1. Ta-doped 2H-WSe2 (P63/mmc, 12.5% of W sites substituted, 2.0×10²¹ cm⁻³), bulk layered crystal, periodic array of neutral dopants, at the undoped r2SCAN+rVV10 lattice, no spin-orbit coupling: HSE06 on r²SCAN+rVV10 geometries (remark: not checked against measurements) energy of the conduction valley at 0.25 of the way from K to H relative to the band edge (undoped host) 0.259 eV, change on doping in the energy of the conduction valley at 0.25 of the way from K to H relative to the band edge 0.045 eV, depth of the valence valley at K below the valence band edge (undoped host) 0.192 eV, change on doping in the depth of the valence valley at K below the valence band edge 0.084 eV